1. reaction PhEt* → cyclo[C(CHCH3)CHCHCHCHCH]* + H* on Mo(110), PhEt: ethylbenzene: optB88-vdW//rev-vdW-DF2 (remark: the same calculation in rev-vdW-DF2 missed its lab check) activation energy from the adsorbed reactant 0.24 eV, transition-state level on the energy profile, with the gas-phase reactant as zero -2.23 eV
2. reaction Ru(CH3)Cp(CO)2* → Ru(CH2)Cp(CO)2* + H* on Ru(0001): r2SCAN+rVV10//rev-vdW-DF2 (remark: the same calculation in rev-vdW-DF2 missed its lab check; it probably has a faster way to split) activation energy from the adsorbed reactant 0.25 eV, transition-state level on the energy profile, with the gas-phase reactant as zero -3.08 eV